According to LAK on r²SCAN geometries, bulk AlN (P63mc) in which silicon occupies 2.78% of the aluminum positions (impurity density 1.3×10²¹ cm⁻³) (periodic array of neutral dopants, at the undoped r2SCAN lattice, site symmetry m, no spin-orbit coupling) (remark: not checked against measurements; another form is close in energy, and other methods may prefer it) has a calculated average majority-spin in-gap impurity band energy relative to the VBM of 4.35 eV, a calculated lowest energy of the dopant-induced majority-spin band in the gap, referenced to the top of the valence band of 4.19 eV, a calculated top of the majority-spin in-gap impurity band relative to the VBM of 4.43 eV, an electron filling of the in-gap majority-spin dopant band of 100 %, a percentage silicon character of the dopant-induced in-gap band in the majority spin channel of 20 % and a contribution of the atoms neighboring Si to the majority-spin in-gap impurity band of 31 %.
According to TASK on r²SCAN geometries, the 4H polytype of SiC (P6₃mc) in which thallium occupies 1.56% of the carbon sites (7.6×10²⁰ dopants per cm³) (periodic array of neutral dopants, site beside 4 Si (hexagonal), at the undoped r2SCAN lattice, site symmetry 3m, no spin-orbit coupling) (remark: not checked against measurements; another form is close in energy, and other methods may prefer it) has a calculated average majority-spin in-gap impurity band energy relative to the VBM of 1.46 eV, a calculated lowest energy of the dopant-induced majority-spin band in the gap, referenced to the top of the valence band of 1.25 eV, a calculated top of the majority-spin in-gap impurity band relative to the VBM of 1.78 eV, an electron filling of the in-gap majority-spin dopant band of 100 %, a percentage thallium character of the dopant-induced in-gap band in the majority spin channel of 32 % and a contribution of the atoms neighboring Tl to the majority-spin in-gap impurity band of 24 %.
According to r²SCAN on r²SCAN+rVV10 geometries, 2H-MoTe₂:Hf (P63/mmc, [Hf] = 5.4×10²⁰ cm⁻³, 4.17% of Mo sites) (bulk layered crystal, periodic array of neutral dopants, at the undoped r2SCAN+rVV10 lattice, site symmetry mm2, no spin-orbit coupling) (remark: not checked against measurements; another form is close in energy, and other methods may prefer it; its carriers are neither clearly free nor bound; the valence band edge is ill-defined) has a calculated average majority-spin in-gap impurity band energy relative to the VBM of 0.79 eV, a calculated lowest energy of the dopant-induced majority-spin band in the gap, referenced to the top of the valence band of 0.62 eV, a calculated top of the majority-spin in-gap impurity band relative to the VBM of 0.89 eV, an electron filling of the in-gap majority-spin dopant band of 0.0 %, a percentage hafnium character of the dopant-induced in-gap band in the majority spin channel of 1 % and a contribution of the atoms neighboring Hf to the majority-spin in-gap impurity band of 5 %.
At the TASK on r²SCAN+rVV10 geometries level, 2H-MoTe₂:F (P63/mmc, [F] = 2.6×10²⁰ cm⁻³, 1% of Te sites) (bulk layered crystal, periodic array of neutral dopants, at the undoped r2SCAN+rVV10 lattice, site symmetry m, no spin-orbit coupling) (remark: not checked against measurements; another form is close in energy, and other methods may prefer it) shows a calculated average majority-spin in-gap impurity band energy relative to the VBM of 0.29 eV, a calculated lowest energy of the dopant-induced majority-spin band in the gap, referenced to the top of the valence band of 0.28 eV, a calculated top of the majority-spin in-gap impurity band relative to the VBM of 0.29 eV, an electron filling of the in-gap majority-spin dopant band of 100 %, a percentage fluorine character of the dopant-induced in-gap band in the majority spin channel of 4 % and a contribution of the atoms neighboring F to the majority-spin in-gap impurity band of 53 %.
At the r2SCAN level, Nb-substituted beta-Ga₂O₃ (C2/m, Ga-site fraction 1.67%, dopant concentration 6.3×10²⁰ cm⁻³) (periodic array of neutral dopants, site beside 6 O, at the undoped r2SCAN lattice, site symmetry m, no spin-orbit coupling) (remark: not checked against measurements; dopant states pin the Fermi level, so the carrier count is an estimate) shows a calculated average majority-spin in-gap impurity band energy relative to the VBM of 2.74 eV, a calculated lowest energy of the dopant-induced majority-spin band in the gap, referenced to the top of the valence band of 2.73 eV, a calculated top of the majority-spin in-gap impurity band relative to the VBM of 2.74 eV, an electron filling of the in-gap majority-spin dopant band of 100 %, a percentage niobium character of the dopant-induced in-gap band in the majority spin channel of 79 % and a contribution of the atoms neighboring Nb to the majority-spin in-gap impurity band of 9 %.
At the HSE06 on r²SCAN geometries level, the 4H polytype of SiC (P6₃mc) in which magnesium occupies 1.56% of the carbon sites (7.6×10²⁰ dopants per cm³) (periodic array of neutral dopants, site beside 4 Si (hexagonal), at the undoped r2SCAN lattice, site symmetry m, no spin-orbit coupling) (remark: not checked against measurements; another form is close in energy, and other methods may prefer it) shows a calculated average majority-spin in-gap impurity band energy relative to the VBM of 1.54 eV, a calculated lowest energy of the dopant-induced majority-spin band in the gap, referenced to the top of the valence band of 1.26 eV, a calculated top of the majority-spin in-gap impurity band relative to the VBM of 1.78 eV, an electron filling of the in-gap majority-spin dopant band of 100 %, a percentage magnesium character of the dopant-induced in-gap band in the majority spin channel of 6 % and a contribution of the atoms neighboring Mg to the majority-spin in-gap impurity band of 38 %.
According to HSE06 on r²SCAN geometries, AlAs (F-43m) with C replacing 3.12% of the Al atoms (6.8×10²⁰ cm⁻³) (periodic array of neutral dopants, at the undoped r2SCAN lattice, no spin-orbit coupling) (remark: not checked against measurements) has a calculated average majority-spin in-gap impurity band energy relative to the VBM of 1.26 eV, a calculated lowest energy of the dopant-induced majority-spin band in the gap, referenced to the top of the valence band of 0.88 eV, a calculated top of the majority-spin in-gap impurity band relative to the VBM of 1.37 eV, an electron filling of the in-gap majority-spin dopant band of 100 %, a percentage carbon character of the dopant-induced in-gap band in the majority spin channel of 23 % and a contribution of the atoms neighboring C to the majority-spin in-gap impurity band of 40 %.
According to LAK on r²SCAN geometries, InP (F-43m) with C replacing 1.56% of the In atoms (3.1×10²⁰ cm⁻³) (periodic array of neutral dopants, at the undoped r2SCAN+rVV10 lattice, site symmetry 3m, no spin-orbit coupling) (remark: not checked against measurements; another form is close in energy, and other methods may prefer it) has a calculated average majority-spin in-gap impurity band energy relative to the VBM of 0.37 eV, a calculated lowest energy of the dopant-induced majority-spin band in the gap, referenced to the top of the valence band of 0.33 eV, a calculated top of the majority-spin in-gap impurity band relative to the VBM of 0.38 eV, an electron filling of the in-gap majority-spin dopant band of 100 %, a percentage carbon character of the dopant-induced in-gap band in the majority spin channel of 28 % and a contribution of the atoms neighboring C to the majority-spin in-gap impurity band of 22 %.
At the HSE06 on r²SCAN+rVV10 geometries level, the 2H polytype of WSe₂ (P63/mmc) with rhenium replacing 12.5% of the tungsten (2.0×10²¹ dopant atoms per cm³) (bulk layered crystal, periodic array of neutral dopants, at the undoped r2SCAN+rVV10 lattice, site symmetry mm2, no spin-orbit coupling) (remark: not checked against measurements; another form is close in energy, and other methods may prefer it; its carriers are neither clearly free nor bound) shows a calculated average majority-spin in-gap impurity band energy relative to the VBM of 0.84 eV, a calculated lowest energy of the dopant-induced majority-spin band in the gap, referenced to the top of the valence band of 0.44 eV, a calculated top of the majority-spin in-gap impurity band relative to the VBM of 1.23 eV, an electron filling of the in-gap majority-spin dopant band of 89 %, a percentage rhenium character of the dopant-induced in-gap band in the majority spin channel of 30 % and a contribution of the atoms neighboring Re to the majority-spin in-gap impurity band of 19 %.
At the HSE06 on r²SCAN geometries level, Si₃Ge (P-4m2) doped with vanadium to 7.5×10²⁰ cm⁻³ (2.08% of the silicon sites) (ordered alloy, periodic array of neutral dopants, site beside 2 Si and 2 Ge, at the undoped r2SCAN lattice, site symmetry mm2, no spin-orbit coupling) (remark: not checked against measurements; another form is close in energy, and other methods may prefer it) shows a calculated average majority-spin in-gap impurity band energy relative to the VBM of 1.08 eV, a calculated lowest energy of the dopant-induced majority-spin band in the gap, referenced to the top of the valence band of 0.91 eV, a calculated top of the majority-spin in-gap impurity band relative to the VBM of 1.19 eV, an electron filling of the in-gap majority-spin dopant band of 0.0 %, a percentage vanadium character of the dopant-induced in-gap band in the majority spin channel of 77 % and a contribution of the atoms neighboring V to the majority-spin in-gap impurity band of 4 %.
According to HSE06 on r²SCAN geometries, Zn₂SnO₄ (P₄₁₂₂) with Mo at 3.1×10²¹ cm⁻³ on 25% of Sn sites (periodic array of neutral dopants, at the undoped r2SCAN lattice, no spin-orbit coupling) (remark: not checked against measurements) has a calculated average majority-spin in-gap impurity band energy relative to the VBM of 1.79 eV, a calculated lowest energy of the dopant-induced majority-spin band in the gap, referenced to the top of the valence band of 1.65 eV, a calculated top of the majority-spin in-gap impurity band relative to the VBM of 1.92 eV, an electron filling of the in-gap majority-spin dopant band of 100 %, a percentage molybdenum character of the dopant-induced in-gap band in the majority spin channel of 71 % and a contribution of the atoms neighboring Mo to the majority-spin in-gap impurity band of 18 %.